wurtzite SiGe (space group P63mc), +2.4% shear strain between [11-20] and [0001] / rSCAN / strain energy per atom 1.936 meV/atom / τ_shear 1.213 GPa
Sn4Ge7Si (space group P3m1), -2% equibiaxial strain in (0001) / HSE06 (remark: doubtful) / strain energy per atom 9.101 meV/atom
ordered In0.25Ga0.75P0.5Sb0.5 (space group R3m), +4.5% shear deformation between [11-20] and [1-100] / HISS / strain energy per atom 7.946 meV/atom / τ_shear 1.834 GPa
KLaTi2O6 (space group C2/m), -2% uniaxial strain along [010] / MACE-MPA-0 (machine-learned potential) / strain energy per atom 2.953 meV/atom / longitudinal stress in uniaxial tension (+) or compression (−) -2.747 GPa
NbBiO4 (space group Cmc2_1), +0.75% axial strain in the [010] direction / PBEsol / strain energy per atom 0.238 meV/atom / longitudinal stress in uniaxial tension (+) or compression (−) 0.720 GPa
SC16 GaAs, +3% axial strain in the [001] direction / r²SCAN / strain energy per atom 6.875 meV/atom / longitudinal stress in uniaxial tension (+) or compression (−) 3.519 GPa
ordered Sc0.25Ga0.5Al0.25N (space group P-4m2), -1% equibiaxial strain in (110) / optB88-vdW / strain energy per atom 1.645 meV/atom / direction-averaged in-plane stress σip (positive for tension) -2.125 GPa
AuAsO2 (space group P2_1/m), (001) biaxial strain, ε∥ = +1.6%, ε⊥ = 0 / PBEsol / strain energy per atom 2.164 meV/atom / direction-averaged in-plane stress σip (positive for tension) 1.420 GPa
B1 YN, +1.5% axial strain in the [001] direction / optB88-vdW / strain energy per atom 2.812 meV/atom / longitudinal stress in uniaxial tension (+) or compression (−) 4.131 GPa
rhombohedral Al4C3 (space group R-3m), +1.5% biaxial strain in the (11-20) plane / SCAN+rVV10 / strain energy per atom 5.948 meV/atom / direction-averaged in-plane stress σip (positive for tension) 5.541 GPa
Hf3TiPd2 (space group P4mm), -2.4% biaxial strain in the (001) plane / HSE12s (remark: doubtful) / strain energy per atom 12.70 meV/atom
Al5AsSb4 (space group R3m), +0.75% shear strain between [0001] and [11-20] / PBEsol / strain energy per atom 0.131 meV/atom / τ_shear 0.201 GPa